First-principles data

Formula; Space group; Functional; n∞; High-frequency relative permittivity; Refractive index n (λ = 589 nm); Δn (long-wavelength limit); Birefringence at 589 nm; Abbe number
C₂₈H₃₆S₂; P1̄; r2SCAN+rVV10 shifted to the HSE06 gap; 1.84; 3.38; 1.92; 0.435; 0.561; 12